Calculated properties

At the DFT (r2SCAN) level, InF3 (R-3c) shows a ρ_calc of 4.82 g/cm³ and a cohesion energy of 4.06 eV per atom. In experiments on it, the density is 4.39 g/cm³ (hexagonal, 298 K) and the cohesive energy is 4.31 eV per atom (heats of formation).

According to r2SCAN+rVV10, hexagonal Li3BaCd2P3 (No. 194) has a ρ_calc of 4.40 g/cm³, an E_compound − E_competing phases of 27 meV atom⁻¹ and a cohesion energy of 3.01 eV per atom.

According to DFT (PBE), orthorhombic TiMoB2 (No. 26) has a ρ_calc of 6.63 g/cm³, an E_compound − E_competing phases of 7 meV atom⁻¹, a cohesion energy of 6.84 eV per atom and an electronic density of states at the Fermi level N(EF) of 0.18 per eV per atom.

According to r2SCAN+rVV10, tetragonal Hf2TeSe (No. 99) has a ρ_calc of 10.75 g/cm³, an E_compound − E_competing phases of 72 meV atom⁻¹, a cohesion energy of 5.67 eV per atom and an electronic density of states at the Fermi level N(EF) of 0.19 per eV per atom.